RhF3 adsorbed on Al/Rh-terminated RhAl(110) precovered with 7.9 C per nm², 1.01 nm² cell
functional: rev-vdW-DF2
remark: this method missed its lab check on clean surfaces; the surface itself rearranges; a bond is so stretched that an adsorbate may be little more than its pieces; the layer rearranges into a lower form than its reference; an adsorbed state may be short-lived; may include a further rebuilding of the surface; the layer is metastable
adsorption energy (negative if bound): -8.52 eV

C11b MoSi2 (103)[010] symmetric tilt grain boundary containing interstitial F, solute coverage of one atom per 0.99 nm²
functional: RPBE
remark: not checked against measurements
segregation energy from an interstitial site in bulk MoSi2 (negative if bound) (most stable site): -1.40 eV